Formula, Case, Method, Remark, Result
amorphous oxide with a metal composition of In:Ga:Zn = 2:3:1, "36 Ga atoms, defect-free, melt-quenched sample 4", HSE06 on r2SCAN geometries, such values missed their lab check; a learned potential made the glass, "avg. ⁷¹Ga QCC magnitude (C_Q, all sites) 14.1 MHz; mean absolute ⁷¹Ga quadrupolar coupling constant C_Q over the 24 sites coordinated by 4 O atoms 14.3 MHz; mean absolute ⁷¹Ga quadrupolar coupling constant C_Q over the 10 sites coordinated by 5 O atoms 14.1 MHz"
amorphous oxide with a metal composition of In:Ga:Zn = 1:4:1, "48 Ga atoms, defect-free, melt-quenched sample 4", HSE06 on r2SCAN geometries, such values missed their lab check; a learned potential made the glass, "avg. ⁷¹Ga QCC magnitude (C_Q, all sites) 16.4 MHz; mean absolute ⁷¹Ga quadrupolar coupling constant C_Q over the 27 sites coordinated by 4 O atoms 17.1 MHz; mean absolute ⁷¹Ga quadrupolar coupling constant C_Q over the 19 sites coordinated by 5 O atoms 15.6 MHz"
a-Ga-Zn-O (cation ratio Ga:Zn = 1:2), "24 Ga atoms, defect-free, melt-quenched sample 3", HSE06 on r2SCAN geometries, such values missed their lab check; a learned potential made the glass, "avg. ⁷¹Ga QCC magnitude (C_Q, all sites) 14.6 MHz; mean absolute ⁷¹Ga quadrupolar coupling constant C_Q over the 23 sites coordinated by 4 O atoms 15.0 MHz"
amorphous oxide with a metal composition of In:Ga:Zn = 2:1:2, "14 Ga atoms, defect-free, melt-quenched sample 7", r2SCAN, such values missed their lab check; a learned potential made the glass, "avg. ⁷¹Ga QCC magnitude (C_Q, all sites) 16.2 MHz; mean absolute ⁷¹Ga quadrupolar coupling constant C_Q over the 7 sites coordinated by 4 O atoms 15.6 MHz; mean absolute ⁷¹Ga quadrupolar coupling constant C_Q over the 7 sites coordinated by 5 O atoms 16.7 MHz"